Simulation summary

| formula | symmetry | case | method | V/N [Å3/atom] |
|---|---|---|---|---|
| Cd3SeTe2 | P3m1 | - | PBE+D3 | 33 |
| ordered Ba0.5Sr0.5PtO3 | P-6m2 | 2.5 GPa | MACE-MPA-0+D3(BJ) (machine-learned potential) | 15 |